Simulation summary

Formula, System, Theory, Surface formation energy [J m-2]
matlockite-type BaFI, "(100) slab, 6.9 Å thick film", PET-OMAD-S (machine-learned potential), 0.3